First-principles data

* AgCuCoSn (Pmmm, No. 47), +3% shear deformation between [010] and [100]: PET-OMAD-S (machine-learned potential) (remark: without LO-TO splitting) highest zone-center phonon 226 cm-1
* C16H6N4O4 (P2_1, No. 4), pressurized to 4.5 GPa: r2SCAN+D3(BJ) (remark: without LO-TO splitting) highest zone-center phonon 3351 cm-1
* Pd3P2O8 (P-1, No. 2): DFT (PBEsol) (remark: without LO-TO splitting) highest zone-center phonon 1124 cm-1
* NaSc2AsO6 (R3, No. 146): SevenNet-0 (machine-learned potential) (remark: without LO-TO splitting) highest zone-center phonon 680 cm-1
* RuCo4NiAl2 (R-3m, No. 166): PET-OMat-S (machine-learned potential) (remark: without LO-TO splitting) highest zone-center phonon 328 cm-1
* B5NPSb3 (Cm, No. 8): SevenNet-l3i5 (machine-learned potential) (remark: without LO-TO splitting) highest zone-center phonon 1022 cm-1
* PbCdSnSe3 (Imm2): PET-OMat-S (machine-learned potential) (remark: without LO-TO splitting) highest zone-center phonon 138 cm-1
* TiRhCoTl (F-43m, No. 216): SevenNet-0 (machine-learned potential) (remark: without LO-TO splitting) highest zone-center phonon 153 cm-1